First-principles data

With r2SCAN meta-GGA, we obtain for a Pd-for-Ag substitution (site 1 of 5) in Au3Ag12Cu [No. 123] (1 out of 24) (remark: doubtful: the k-mesh, or the interpolation on it, may be too coarse) a lattice constant a of 4.075 Å and a lattice constant c of 16.29 Å.
With HSE06 hybrid DFT, we obtain for Mg3CuS2Te2 [C2] (remark: doubtful: it includes the strain energy of another functional's geometry) a formation energy of -0.91 eV per atom.
Calculations on a (100)-oriented surface of Mn2CoAl2B2 [No. 65] (film thickness 7.1 Å) with GGA-PBEsol yield a calculated band gap of 0.00 eV.
With r2SCAN meta-GGA, we obtain for a thin (100)-oriented layer of ScMnSi (ca. 8 Å thick, in the ordered crystal's own setting, outermost Mn sites occupied by Fe) a magnetic moment of 0.73 μB per atom.
Calculations on a neutral Se-on-Te antisite in ZrPtSe2Te2 [No. 164] (supercell size: 24 atoms) with r2SCAN+rVV10 yield a density of states within about 0.4 eV of the Fermi level of 0.275 states/eV per atom.
With GGA-PBEsol, we obtain for a La-for-Pu substitution in fluorite-type plutonium dihydride (1 out of 8) (remark: not the ground state) a lattice constant a of 5.289 Å, a mean distance from the doped site to its 8 nearest neighbours of 2.371 Å and a change in volume per atom of 2.498 %.
With HSE06 hybrid DFT, we obtain for Mg5AgZn2 [No. 140] a density of states within about 0.4 eV of the Fermi level of 0.263 states/eV per atom.
Calculations on a (101)-oriented surface of Zr3RuFe2 [No. 123] (film thickness 6.0 Å) with GGA-PBEsol yield a surface energy of 2.66 J/m².
With MEAM (force field), we obtain for the (110) surface of TiNi4 [I4/m] (7.9 Å film) a surface energy of 2.13 J/m².
Calculations on ordered In0.2Ga0.8Sb [No. 82] with MACE-MPA-0 (machine-learned potential) yield a shear modulus (Hill average) of 23.91 GPa, a Young's modulus (Hill average) of 61.40 GPa, an elastic constant C11 of 73.30 GPa, an elastic constant C12 of 30.73 GPa, an elastic constant C13 of 37.93 GPa and an elastic constant C33 of 66.85 GPa.
With HSE06 hybrid DFT, we obtain for Ba2ScFeO6 [No. 225] (remark: not the ground state) a calculated widest gap near the Fermi level of 1.707 eV, a calculated gap between filled and empty levels of 1.707 eV and a largest spin moment on one atom of 2.767 μB.
With r2SCAN meta-GGA, we obtain for Fe3Ni5 [No. 65] a density of states within about 0.4 eV of the Fermi level of 0.630 states/eV per atom, a spin polarisation near the Fermi level of -58.17 % and a largest spin moment on one atom of 3.019 μB.
With r2SCAN meta-GGA, we obtain for Y2OsNiSi2Ge2 [No. 6] a volume of 17.8 Å³ per atom.
Calculations on a neutral vacancy on the Sc sublattice (4-fold site) in Sc4BiS2 [No. 11] (supercell size: 28 atoms) with TM yield a density of states within about 0.4 eV of the Fermi level of 0.602 states/eV per atom.
With GGA-PBEsol, we obtain for a (110)-oriented surface of Mn2IrSi [No. 216] (film thickness 4.1 Å) a surface energy of 2.38 J/m².
With r2SCAN+SOC, we obtain for LiCd3Ti4Al4Ga4 [No. 42] a density of states within about 0.4 eV of the Fermi level of 0.347 states/eV per atom.
With GGA-PBEsol, we obtain for CaZn2GaAl [No. 44] a lowest optical phonon at the zone centre (negative if imaginary) of 101.6 cm⁻¹.
Calculations on the (100) surface of Mg3ZnGa4 [Immm] (7.5 Å film) with r2SCAN+SOC (remark: doubtful: it includes the strain energy of another functional's geometry) yield a surface energy of 0.66 J/m².
Calculations on a Mn-for-Cu substitution (4-fold site) in α-copper(II) orthovanadate [No. 2] (1 out of 6) with GGA-PBEsol yield a density of states within about 0.4 eV of the Fermi level of 0.284 states/eV per atom, a spin polarisation near the Fermi level of -43.26 %, a net spin moment of the cell of 7.968 μB and a largest spin moment on one atom of 3.212 μB.
With r2SCAN meta-GGA, we obtain for a (010)-oriented surface of Hf2WTiO8 [No. 44] (film thickness 10.1 Å) (remark: doubtful) a surface energy of 0.90 J/m².
With r2SCAN+rVV10, we obtain for AgMnO2 [No. 12] (remark: not the ground state) a largest spin moment on one atom of 3.465 μB.
With HSE06 hybrid DFT, we obtain for a (110)-oriented surface of SrLa2Ag [No. 99] (film thickness 8.0 Å) (remark: doubtful: it includes the strain energy of another functional's geometry) a surface energy of 0.57 J/m².
Calculations on Ca2Cu3 [P-3m1] with GGA-PBEsol yield a density of states within about 0.2 eV of the Fermi level of 0.530 states/eV per atom.
With GGA-PBEsol, we obtain for ordered TiIn0.8Ga0.2 [No. 123] a volume of 17.7 Å³ per atom.